Calculated properties

| crystal | case | theory | remark | net GPC (Si, 300 °C) [atoms/nm²] | net GPC (Ti, 300 °C) [atoms/nm²] |
|---|---|---|---|---|---|
| thermal atomic layer deposition of Ti5Si3 on Si/Ti-terminated Ti5Si3(0001), first dose [Ti(N(CH3)2)4], second dose SiH2I2 | doses: 10 Pa for 2 s then 100 Pa for 10 s, with 5 s purges | a mean-field microkinetic model on rev-vdW-DF2 (worse than guessing on published processes) | this model missed its lab check; the model has no sink for the precursor's carbon, so any that stays limits growth; etching; that may be false, as this functional puts deposition too far uphill; etching may be this functional's error | -0.33 | -0.56 |